Ta at the Σ7 (0001) twist grain boundary in hcp Ru, one solute atom per 1.33 nm² by r2SCAN meta-GGA (remark: not checked against measurements) → surface segregation energy from a substitutional site in bulk Ru, solute at its most stable site on either fracture surface (negative if bound) -0.46 eV